DFT results

## stishovite (silicon(IV) oxide) (P4$_{2}$/mnm)
MACE-MPA-0 (machine-learned potential) results
energy relative to the Cm structure: 194.6 meV/atom

## CoRhRu$_{2}$ (Pmm2), +1% biaxial strain in the (001) plane
DFT (PBEsol) results
magnetic moment: 0.00 μB per atom